Calculations on YSc4O (space group Cmcm) with DFT (r2SCAN) yield a spectral width of the indefinite-permittivity range of 0.00 eV and an avg. Im ε_inter for λ from 800 to 2500 nm of 29. Calculations on CrPd9Ga2 (space group P4/mmm) with DFT (r2SCAN) yield a bulk elastic modulus of 173 GPa. With DFT (r2SCAN), we obtain for LiCa2CuN2 (space group P42/mnm) a nearest-neighbour Cu–N distance of 1.84 Å, a nearest-neighbour Li–N distance of 1.88 Å and a nearest-neighbour Ca–N distance of 2.49 Å. With DFT (r2SCAN), we obtain for SrPbAc2O6 (space group R3) a per-atom electron population of the occupied Ac(5f) states of 0.4, a mean energy of the filled actinium 5f states measured from the valence band edge of -1.32 eV, a per-atom electron population of the occupied O(2p) states of 4.9 and a mean energy of the filled oxygen 2p states measured from the valence band edge of -1.23 eV. With DFT (r2SCAN), we obtain for Cu6Au5Si (space group Immm) a g(EF) of 0.26 per eV per atom. With DFT (r2SCAN), we obtain for TiNbMoRh (space group P4mm) an ε2 at 3 eV excluding the intraband (Drude) term of 18 and an ε2 at 5 eV excluding the intraband (Drude) term of 15. With r2SCAN + spin-orbit coupling, we obtain for RbAg2PO4 (space group I-42m) a VB spin splitting of 0.00 meV and a CB spin splitting of 0.00 meV. With DFT (r2SCAN), we obtain for YFePt6 (space group P4/mmm) an average Bader volume of Y of 12.1 Å3, an average Bader volume of Fe of 9.6 Å3 and an average Bader volume of Pt of 17.7 Å3. With r2SCAN+U, we obtain for KVO2Cl (space group P21/m) a Js of 0.11 T. Calculations on Hf2NbAl (space group P4/mmm) with DFT (r2SCAN) yield a small-sphere absorption in water over the 400–700 nm range of 13 μm²/μm³ and a small-sphere absorption in water over the 700–1350 nm range of 4.4 μm²/μm³. With r2SCAN + spin-orbit coupling, we obtain for CsTlTe (space group C2/m) a VB spin splitting of 0.00 meV, a spin-splitting parameter α of the valence band of 0.00 eV Å, a CB spin splitting of 0.00 meV and a conduction band spin splitting parameter αc of 0.00 eV Å. When SiO2 (amorphous, fused silica) is measured, the band gap is 8.7 eV. Calculations on silicon(IV) oxide (space group C2/m) with r2SCAN + spin-orbit coupling yield a SOC-corrected r2SCAN band gap of 6.21 eV. Calculations on Tl4GeCl6 (space group Cc) with r2SCAN+rVV10 yield an average net Bader charge per Tl atom of 0.74 e, an average net Bader charge per Ge atom of 1.12 e and an average net Bader charge per Cl atom of -0.68 e. With DFT (r2SCAN), we obtain for Sc3NiSi3 (space group Pnma) a principal EFG component Vzz at the Ni site of -2.05 ×10²¹ V/m², a Ni quadrupolar asymmetry parameter ηQ of 0.61, an abs(CQ) for Ni of 8.04 MHz and a highest ν_NQR(Ni) of 4.26 MHz. With DFT (r2SCAN), we obtain for Sr2Pt3AgGa4 (space group P-4m2) an ε′(633 nm) of -10 and an ε″(633 nm) of 15. With r2SCAN+rVV10, we obtain for C14H10ClP (space group P21) a principal EFG component Vzz at the P site of -17.1 ×10²¹ V/m², a P quadrupolar asymmetry parameter ηQ of 0.77, a principal EFG component Vzz at the Cl site of 23.4 ×10²¹ V/m², a Cl quadrupolar asymmetry parameter ηQ of 0.12, an abs(CQ) for Cl of 46.2 MHz and a highest ν_NQR(Cl) of 23.2 MHz.